Crystal  Space group  Case  Functional  Energy of the cheapest swap of two unlike atoms [eV]
MgHf4N5  I4/m  elements: metals  r²SCAN  0.29